Calculated properties

HfNTi (Cmmm)
functional: r2SCAN meta-GGA
magnetic moment per atom: 0.00 μB per atom

pseudobrookite CoO₅Ti₂
functional: PBEsol+DMFT at 600 K, paramagnetic
largest unscreened (instantaneous) local moment along one axis within DMFT: 2.87 Bohr magnetons
largest screened local moment along one axis from paramagnetic DMFT: 2.84 Bohr magnetons
PM-phase electronic gap within DMFT: 2.13 eV

SnTe (100) (Pnma)
functional: r2SCAN+rVV10
specific surface energy: 0.25 J/m^2

BaLu₂S₄ (Pnma)
functional: r2SCAN meta-GGA
magnetic moment per atom: 0.00 μB per atom

MnPd₅Zn₂ (114) (I4/mmm)
functional: r2SCAN meta-GGA
vacuum work function: 4.64 eV

MnPd₅ (P6̄2m)
functional: r2SCAN meta-GGA
modulus of rigidity: 52 GPa
modulus of elasticity: 140 GPa

B₄Ti₃ (Immm)
functional: r2SCAN meta-GGA
E_form: -0.99 eV/atom

BaNi2Zn9 (I41/amd), (310) surface, no spin
functional: r2SCAN meta-GGA
specific surface energy: 1.08 J/m^2